Cd5TeS4 (I-4) by HSE => calculated band gap 1.91 eV; vs lab value: CdS0.8Te0.2 (alloy, wurtzite, P63mc): optical gap 2.0 eV (film, direct allowed transition, optical transmission)